DFT results

Bi$_4$Ti$_3$O$_{12}$ (Fmm2)
functional: r2SCAN+rVV10
D$_{calc}$: 7.97 g/cc
E$_{hull}$ (compound itself excluded from the hull): 17 meV atom⁻¹
E$_{coh}$: 5.45 eV atom⁻¹
experiment: density 7850 kg/m³, or 7.85 g/cm³

PbGe$_2$O$_6$ (P$\bar{3}$1m)
functional: PBEsol
D$_{calc}$: 7.59 g/cc
electronic density of states at the Fermi level N(E$_F$): 0.01 per eV per atom

Mn$_2$CrF$_6$ (P4$_2$/mnm)
functional: r2SCAN+U
D$_{calc}$: 3.84 g/cc

CuCoBr$_4$ (P$\bar{4}$2c)
functional: r2SCAN+rVV10
D$_{calc}$: 4.44 g/cc
E$_{hull}$ (compound itself excluded from the hull): 83 meV atom⁻¹
E$_{coh}$: 2.93 eV atom⁻¹

WC-type MoP
functional: r2SCAN
D$_{calc}$: 7.31 g/cc
E$_{hull}$ (compound itself excluded from the hull): -114 meV atom⁻¹
E$_{coh}$: 5.22 eV atom⁻¹
electronic density of states at the Fermi level N(E$_F$): 0.37 per eV per atom
experiment: density 7.34 g/cm³

TiTaCN (R$\bar{3}$m)
functional: r2SCAN
D$_{calc}$: 10.16 g/cc
E$_{hull}$ (compound itself excluded from the hull): 106 meV atom⁻¹
E$_{coh}$: 7.47 eV atom⁻¹
electronic density of states at the Fermi level N(E$_F$): 0.33 per eV per atom

TlInCl2 (Fm-3m)
functional: r2SCAN+rVV10
D$_{calc}$: 5.98 g/cc
E$_{hull}$ (compound itself excluded from the hull): 50 meV atom⁻¹
E$_{coh}$: 2.99 eV atom⁻¹

AgCoF3 (P21/m)
functional: r2SCAN+U
D$_{calc}$: 5.99 g/cc
E$_{hull}$ (compound itself excluded from the hull): 13 meV atom⁻¹

TlCuMnS2 (Cc)
functional: r2SCAN
D$_{calc}$: 6.30 g/cc
E$_{coh}$: 3.65 eV atom⁻¹

La$_2$Si$_2$O$_7$ (C2/m)
functional: r2SCAN
D$_{calc}$: 4.58 g/cc
E$_{coh}$: 6.80 eV atom⁻¹
experiment: La2Si2O7 (type G (pseudo-orthorhombic, P21/n), P21/c): density 4.61 g/cm³ (powder, 293 K, pycnometer)

K$_2$La$_3$Te$_4$ (P$\bar{3}$m1)
functional: r2SCAN+rVV10
D$_{calc}$: 4.58 g/cc
E$_{coh}$: 4.31 eV atom⁻¹
electronic density of states at the Fermi level N(E$_F$): 0.517 per eV per atom

Tl2NiF4 (I4/mmm)
functional: r2SCAN+rVV10
D$_{calc}$: 8.07 g/cc
E$_{hull}$ (compound itself excluded from the hull): -10 meV atom⁻¹
E$_{coh}$: 3.98 eV atom⁻¹